Q: What does rev-vdW-DF2 give for P substituted for one Ta atom 0.9 Å beneath the N-terminated (10-11) surface of ε-TaN (P moves off-site on relaxation) (remark: metastable, as a structure with a displaced host atom lies lower)?
A: The P–Ta NN distance is 2.53 Å.